- P solute at the fcc Rh Σ3 (112)[1-10] STGB, 1.41 solute atoms per nm²: PBEsol (remark: the same calculation in r2SCAN missed its lab check) strongest-binding-site segregation energy, relative to the most stable site in bulk Rh (negative if bound) -1.29 eV